Calculated properties

crystal  space group  case  theory  remark  result
MgBe2Se3  Cc  holes  HSE06 + spin-orbit coupling  -  largest ratio of power factor to scattering time at 300 K with a thermopower of at least 100 μV/K in magnitude 7.8 ×10¹⁰ W/(m K² s)
Zr2O(AsO4)2  C2/m  holes  r2SCAN + spin-orbit coupling  -  maximum power factor divided by relaxation time at 300 K 9.5 ×10¹⁰ W/(m K² s); maximum power factor divided by relaxation time at 600 K 18 ×10¹⁰ W/(m K² s); maximum power factor divided by relaxation time at 900 K 19 ×10¹⁰ W/(m K² s)
CaF$_6$Sn$_2$  #2  conduction-band electrons  HSE06 + spin-orbit coupling  -  largest ratio of power factor to scattering time at 300 K with a thermopower of at least 100 μV/K in magnitude 7.2 ×10¹⁰ W/(m K² s)
Cu2MgSiTe4  I-42m  holes  HSE06 + spin-orbit coupling  -  largest ratio of power factor to scattering time at 600 K with a thermopower of at least 100 μV/K in magnitude 18 ×10¹⁰ W/(m K² s); largest ratio of power factor to scattering time at 900 K with a thermopower of at least 100 μV/K in magnitude 37 ×10¹⁰ W/(m K² s)
Ba$_2$HfS$_4$  #139  hole transport  r2SCAN + spin-orbit coupling  The undoped crystal's own electrons and holes change the coefficient by 10 μV/K or more up to 10¹⁸ per cm³ at 900 K, and the second set's often at heavier doping and lower temperature too. Those values hang on the gap, and on giving electrons and holes the same relaxation time. r2SCAN usually makes a gap too narrow. HSE06 gives these bands a gap of 1.62 eV  maximum power factor divided by relaxation time at 300 K 22 ×10¹⁰ W/(m K² s); maximum power factor divided by relaxation time at 600 K 44 ×10¹⁰ W/(m K² s); maximum power factor divided by relaxation time at 900 K 54 ×10¹⁰ W/(m K² s)
Cu2CdGeSe2S2  C2  holes  HSE06 + spin-orbit coupling  -  maximum power factor divided by relaxation time at 300 K 13 ×10¹⁰ W/(m K² s); maximum power factor divided by relaxation time at 600 K 41 ×10¹⁰ W/(m K² s); maximum power factor divided by relaxation time at 900 K 71 ×10¹⁰ W/(m K² s)
AlF$_6$Sc  #225  conduction-band electrons  HSE06 + spin-orbit coupling  The electrons are so heavy that they may hop rather than move in bands, which the calculation assumes  maximum power factor divided by relaxation time at 300 K 17 ×10¹⁰ W/(m K² s); maximum power factor divided by relaxation time at 600 K 14 ×10¹⁰ W/(m K² s); maximum power factor divided by relaxation time at 900 K 11 ×10¹⁰ W/(m K² s)
AgBi$_2$ClSe$_3$  #11  hole transport  HSE06 + spin-orbit coupling  -  maximum power factor divided by relaxation time at 300 K 35 ×10¹⁰ W/(m K² s); maximum power factor divided by relaxation time at 600 K 68 ×10¹⁰ W/(m K² s); maximum power factor divided by relaxation time at 900 K 91 ×10¹⁰ W/(m K² s)
Cu$_2$GeK$_2$S$_4$  #13  conduction-band electrons  r2SCAN + spin-orbit coupling  -  maximum power factor divided by relaxation time at 300 K 4.9 ×10¹⁰ W/(m K² s); maximum power factor divided by relaxation time at 600 K 8.7 ×10¹⁰ W/(m K² s); maximum power factor divided by relaxation time at 900 K 12 ×10¹⁰ W/(m K² s)
CaGa$_2$S$_2$Se$_2$  #66  hole transport  HSE06 + spin-orbit coupling  -  maximum power factor divided by relaxation time at 300 K 8.7 ×10¹⁰ W/(m K² s); maximum power factor divided by relaxation time at 600 K 21 ×10¹⁰ W/(m K² s); maximum power factor divided by relaxation time at 900 K 34 ×10¹⁰ W/(m K² s)
InPbRh$_3$S$_2$  #166  hole transport  HSE06 + spin-orbit coupling  -  maximum power factor divided by relaxation time at 300 K 2.0 ×10¹⁰ W/(m K² s); maximum power factor divided by relaxation time at 600 K 5.8 ×10¹⁰ W/(m K² s); maximum power factor divided by relaxation time at 900 K 9.3 ×10¹⁰ W/(m K² s)
Cd2GeAs4  Pnma  electrons  HSE06 + spin-orbit coupling  -  maximum power factor divided by relaxation time at 300 K 11 ×10¹⁰ W/(m K² s); maximum power factor divided by relaxation time at 600 K 26 ×10¹⁰ W/(m K² s); maximum power factor divided by relaxation time at 900 K 38 ×10¹⁰ W/(m K² s)
S$_3$SnSr$_2$  #71  conduction-band electrons  HSE06 + spin-orbit coupling  -  largest ratio of power factor to scattering time at 300 K with a thermopower of at least 100 μV/K in magnitude 26 ×10¹⁰ W/(m K² s)
kuksite (O$_{14}$P$_2$Pb$_3$TeZn$_3$)  -  conduction-band electrons  HSE06 + spin-orbit coupling  -  maximum power factor divided by relaxation time at 300 K 3.0 ×10¹⁰ W/(m K² s); maximum power factor divided by relaxation time at 600 K 8.1 ×10¹⁰ W/(m K² s); maximum power factor divided by relaxation time at 900 K 14 ×10¹⁰ W/(m K² s)
CuSi2P3  Imm2  electrons  r2SCAN + spin-orbit coupling  The undoped crystal's own electrons and holes change the coefficient by 10 μV/K or more up to 10²⁰ per cm³ at 300 K, up to 10²⁰ at 600 K and up to 10²⁰ at 900 K, and the second set's often at heavier doping and lower temperature too. Those values hang on the overlap, and on giving electrons and holes the same relaxation time. r2SCAN can close a real gap. HSE06 gives these bands a gap of 0.27 eV  largest ratio of power factor to scattering time at 600 K with a thermopower of at least 100 μV/K in magnitude 34 ×10¹⁰ W/(m K² s)
CaO$_6$SnTe  #149  conduction-band electrons  HSE06 + spin-orbit coupling  -  maximum power factor divided by relaxation time at 300 K 2.7 ×10¹⁰ W/(m K² s); maximum power factor divided by relaxation time at 600 K 7.4 ×10¹⁰ W/(m K² s); maximum power factor divided by relaxation time at 900 K 13 ×10¹⁰ W/(m K² s)